Calculated properties

compound & symmetry & theory & volume [Å^3/atom] \\
\hline
BiSbAsTe$_{3}$SI & R3m, no. 160 & r²SCAN+rVV10 & 31.4 \\